Simulation summary

Compound  Symmetry  System  Functional  Remark  Substitutional energy [eV]
Zr2PdNiCu2In2  P-4m2  Li substituting for Cu (site 2 of 2), 1 in 8  r2SCAN meta-GGA  -  -0.31
Pt9In2Bi  P4/mmm  Sb substituting for Bi, 1 in 4  r²SCAN+SOC  doubtful: it includes the strain energy of another functional's geometry  -0.96